DFT results

r2SCAN+rVV10 run on cubic TaN (100) on an AlGaN₂ (010) [wurtzite (10-10)] substrate finished: minimum interfacial distance = 1.93 Å, interfacial dipole = -1.13 eV
r2SCAN+rVV10 with HSE06 band edges run on Pd (001) coating on SnO₂ (110) finished: Ec − EF at the interface = 0.19 eV
r2SCAN+rVV10 with HSE06 band edges run on Ni (111) coating on BaO (110) finished: Ec − EF at the interface = 0.62 eV
r2SCAN+rVV10 with HSE06 band edges run on TaRuSb (110) deposited on hexagonal BN (0001) finished: VBO (film relative to the substrate) = 2.66 eV, CBO (film relative to the substrate) = -1.61 eV
r2SCAN+rVV10 with HSE06 band edges run on P63/m Nb3Te4(10-10) on Pca21 ZrO2(100) (remark: this method failed a lab check: a barrier's change between two metals on one substrate) finished: Ec − EF at the interface = 1.61 eV, EF − Ev at the interface = 3.89 eV
r2SCAN+rVV10 run on TiN (001) coating on β-gallia-structured Ga₂O₃ (100) finished: interlayer distance at the interface = 2.49 Å
r2SCAN+rVV10 with HSE06 band edges run on La₂Pd₂O₅ (100) covered by AuSn₄ (001) (remark: this method failed a lab check: a barrier's change between two metals on one substrate) finished: Ec − EF at the interface = 0.58 eV, EF − Ev at the interface = 2.28 eV
r2SCAN with HSE06 band edges run on AlN (101̄0)–V₃Sb interface (remark: this method failed its lab check) finished: Ec − EF at the interface = 1.99 eV, EF − Ev at the interface = 3.62 eV